anorpiment (As2S3) (P-1), (001) surface by r2SCAN+rVV10 => E_surf 0.15 J m-2
hafnium tantalum nitride HfTaN2 (P63/mmc, hexagonal), (20-21) face by r2SCAN meta-GGA => E_surf 1.92 J m-2
La-Y-Cu compound LaYCu4 (C2/m, monoclinic), (201) face by r2SCAN meta-GGA => E_surf 1.21 J m-2
sodium tantalum nitride Na8Ta9N18 (P-31m, trigonal), (2-1-14) face by r2SCAN meta-GGA => E_surf 0.76 J m-2
Na14Cd3Sb4O20 (P-1, triclinic), (100) face, different surface termination by r2SCAN meta-GGA => E_surf 0.93 J m-2
Zr-Sn compound ZrSn2 (Fddd, orthorhombic), (111) face by r2SCAN meta-GGA => E_surf 1.08 J m-2
thorium titanium nitride ThTiN2 (Pnma, orthorhombic), (101) face by r2SCAN meta-GGA => E_surf 1.89 J m-2
L12 Pt3Pb (Pm-3m, cubic), (221) face by r2SCAN meta-GGA => E_surf 1.13 J m-2
Ag3Br4 (R-3m), (11-20) surface by r2SCAN+rVV10 => E_surf 0.31 J m-2
beryllium vanadium oxide BeV2O4 (P21/c, monoclinic), (111) face, different surface termination by r2SCAN+U => E_surf 1.63 J m-2
niobium vanadium sulfide Nb2VS4 (P21/m, monoclinic), (001) face by r2SCAN meta-GGA => E_surf 0.71 J m-2
titanium platinum carbide Ti3Pt4C2 (R-3m, rhombohedral), (10-17) face by r2SCAN meta-GGA (remark: perhaps lowered by a distortion) => E_surf 1.37 J m-2
KTbS2 (R-3m), (10-17) surface by r2SCAN meta-GGA => E_surf 0.51 J m-2
SrBiAlTiO6 (R3, rhombohedral), (10-14) face by r2SCAN meta-GGA => E_surf 1.28 J m-2
titanium rhenium platinum nitride Ti13Re3Pt16N6 (Pm-3m, cubic), (210) face by r2SCAN meta-GGA => E_surf 2.42 J m-2
Ba-Cu-Ga compound BaCuGa (P63/mmc, hexagonal), (10-13) face by r2SCAN meta-GGA => E_surf 0.57 J m-2
chromium boride Cr3B2 (Cmmm, orthorhombic), (111) face, spin-restricted by r2SCAN meta-GGA => E_surf 3.04 J m-2
Na-La-In-Pb compound Na2LaInPb4 (I4/mmm, tetragonal), (001) face by r2SCAN+rVV10 => E_surf 0.54 J m-2
Hf4SiN3 (P63/mmc, hexagonal), (10-10) face by r2SCAN meta-GGA => E_surf 1.86 J m-2
niobium nickel arsenide NbNi6As (Pm-3m, cubic), (111) face, spin-restricted by r2SCAN meta-GGA => E_surf 1.71 J m-2
Ta4WGeB2 (I4/mcm, tetragonal), (103) face by r2SCAN meta-GGA => E_surf 3.19 J m-2
TiWAl2 (I4/mmm), (111) surface by r2SCAN meta-GGA => E_surf 2.10 J m-2
Hf12Re5Os4Au5 (Cmmm), (100) surface by r2SCAN meta-GGA => E_surf 1.48 J m-2
potassium erbium rhodium sulfide K3Er2RhS6 (C2/m, monoclinic), (131) face by r2SCAN meta-GGA => E_surf 0.44 J m-2
tin oxide Sn5O6 (P21, monoclinic), (101) face by r2SCAN meta-GGA => E_surf 0.72 J m-2
zinc scandium aluminum oxide ZnScAlO4 (R3m, rhombohedral), (10-14) face by r2SCAN meta-GGA => E_surf 1.58 J m-2
platinum gallium silicide Pt3Ga2Si4 (C2/m, monoclinic), (40-1) face by r2SCAN meta-GGA => E_surf 1.01 J m-2
tin germanide SnGe8 (P-3, trigonal), (10-11) face by r2SCAN+rVV10 => E_surf 1.27 J m-2
MgRuSb (F-43m), (110) surface by r2SCAN meta-GGA => E_surf 1.05 J m-2
zirconium tin carbide Zr4SnC3 (P63/mmc, hexagonal), (10-10) face by DFT (PBEsol) => E_surf 2.06 J m-2
half-Heusler ScAuPb, (110) face by r2SCAN meta-GGA => E_surf 1.16 J m-2
NaGaAlAsTe2 (Pmm2, orthorhombic), (011) face by r2SCAN+rVV10 => E_surf 0.54 J m-2